First-principles data

We ran RPBE//rev-vdW-DF2 on I overlayer of adatoms on Si-terminated NbSi₂(101̄2) (supercell area of 1.53 nm²) (remark: not checked against measurements) and found that its mean formation energy per adsorbate (0.7 per nm², against I2(g)) is -1.26 eV, its mean formation energy per adsorbate (2.6 per nm², against I2(g)) is -1.23 eV, its mean formation energy per adsorbate (3.9 per nm², against I2(g)) is -1.16 eV and its mean formation energy per adsorbate (5.2 per nm², against I2(g)) is -1.13 eV.